First-principles data

## 3C-SiC, tin–vacancy complex (Sn_Si–V_Si), at the energy minimum of the migration path
DFT-r2SCAN results
remark: not checked against measurements
lowest principal value of the elastic dipole (positive if it expands the crystal) (charge +1, Fermi level at the valence band top): -17.4 eV
middle principal value of the elastic dipole (positive if it expands the crystal) (charge +1, Fermi level at the valence band top): -5.6 eV
highest principal value of the elastic dipole (positive if it expands the crystal) (charge +1, Fermi level at the valence band top): 15.6 eV

## diamond cubic Si, indium–zinc complex (In_Si–Zn_Si), charge-state-specific ground-state geometry
DD-r2SCAN results
lowest principal value of the elastic dipole (positive if it expands the crystal) (charge 0): -0.5 eV
middle principal value of the elastic dipole (positive if it expands the crystal) (charge 0): 9.1 eV
highest principal value of the elastic dipole (positive if it expands the crystal) (charge 0): 15.8 eV

## o-HfO2 (Pca21, No. 29), nitrogen–nitrogen complex (N_O–N_O), charge-state-specific ground-state geometry
DFT-HSE06 results
remark: the supercell may bias an open shell's anisotropy; not checked against measurements
lowest principal value of the elastic dipole (positive if it expands the crystal) (charge +1, Fermi level at the valence band top): 1.8 eV
middle principal value of the elastic dipole (positive if it expands the crystal) (charge +1, Fermi level at the valence band top): 7.9 eV
highest principal value of the elastic dipole (positive if it expands the crystal) (charge +1, Fermi level at the valence band top): 14.2 eV

## α-Al2O3 (R-3c), C on O's site next to Ca on Al's site, in its lowest form at each charge
DFT-HSE06 results
remark: the pair may not be bound; the supercell may bias an open shell's anisotropy; not checked against measurements
lowest principal value of the elastic dipole (positive if it expands the crystal) (charge -2, Fermi level at the valence band top): 16.4 eV
middle principal value of the elastic dipole (positive if it expands the crystal) (charge -2, Fermi level at the valence band top): 40.9 eV
highest principal value of the elastic dipole (positive if it expands the crystal) (charge -2, Fermi level at the valence band top): 43.6 eV

## alpha-quartz SiO2 (P3221, No. 154), magnesium–nitrogen complex (Mg_Si–N_O), charge-state-specific ground-state geometry
DFT-r2SCAN results
remark: the supercell may bias an open shell's anisotropy; not checked against measurements
lowest principal value of the elastic dipole (positive if it expands the crystal) (charge 0): -18.2 eV
middle principal value of the elastic dipole (positive if it expands the crystal) (charge 0): -0.1 eV
highest principal value of the elastic dipole (positive if it expands the crystal) (charge 0): 14.2 eV

## wurtzite GaN (P63mc, No. 186), calcium–phosphorus complex (Ca_Ga–P_N), charge-state-specific ground-state geometry
DFT-HSE06 results
remark: the pair may not be bound; not checked against measurements
lowest principal value of the elastic dipole (positive if it expands the crystal) (charge -1, Fermi level at the valence band top): 24.8 eV
middle principal value of the elastic dipole (positive if it expands the crystal) (charge -1, Fermi level at the valence band top): 33.0 eV
highest principal value of the elastic dipole (positive if it expands the crystal) (charge -1, Fermi level at the valence band top): 33.0 eV

## 2H-AlN, hafnium–zinc complex (Hf_Al–Zn_Al), charge-state-specific ground-state geometry
DFT-HSE06 results
remark: not checked against measurements
lowest principal value of the elastic dipole (positive if it expands the crystal) (charge -1, Fermi level at the valence band top): 9.0 eV
middle principal value of the elastic dipole (positive if it expands the crystal) (charge -1, Fermi level at the valence band top): 22.5 eV
highest principal value of the elastic dipole (positive if it expands the crystal) (charge -1, Fermi level at the valence band top): 22.8 eV